r2SCAN+rVV10 gives a Si atom (in C8H19N2Si; bonded to H and 2 N, and to N of the surface) of reacted SiH2(NHtBu)2 (split into C8H19N2Si (on N and Si), H (on Si) and 2 × H (on N)) on bare β-Si3N4 (0001) surface (coverage 0.67 × 10¹⁴ cm⁻²) (remark: the surface is metastable, as it has a lower form; other products may be lower) an internuclear distance of the silicon-hydrogen bond of 1.46 Å, a smallest bond length d(Si–N) of 1.75 Å, a longest Si–N bond of 1.84 Å, a r(Si_ads–N_surf) of 1.88 Å and a height along the surface normal, measured from the adsorbate-free slab's topmost heavy atom of 1.1 Å.